Calculations on MoGe₃P₅ [P1̄] with r2SCAN+rVV10 yield a formation energy of -0.12 eV/atom. Calculations on Co₃ZrO₅ [Pc] with r2SCAN+U yield a formation energy of -2.08 eV/atom.